Simulation summary

Formula; Space group; System; Functional; D(E) averaged from about 0.2 eV below to about 0.2 eV above EF [states/eV per atom]; Elastic strain energy [meV/atom]; Direction-averaged in-plane stress σip (positive for tension) [GPa]
TiSrSb; I4/mmm; under biaxial strain of -0.5% in the (110) plane; OFR2; 1.030; 0.718; -0.574